Calculated properties

formula  space group  case  method  result
α-trisilicon tetranitride  P31c  +3% biaxial strain parallel to (0001), zero out-of-plane strain  PET-OMAD-S+D3(BJ) (machine-learned potential)  energy relative to the unstrained cell 30.27 meV/atom; mean in-plane stress, positive in tension 14.83 GPa
As2 Au1 Ba2 Pt1  P-6m2  (11-20) biaxial strain, ε = -1.5%  PET-MAD-S 1.6 (machine-learned potential)  volume 26.2 Å³ per atom
Ge2 Hf1 O8 Si1  C2/m  -  DFT-LDA  mean electron effective mass 0.38 electron masses
ordered AlP0.5As0.5  R3m  (0001) biaxial strain, ε = +2%  DFT-LDA  computed band gap 1.27 eV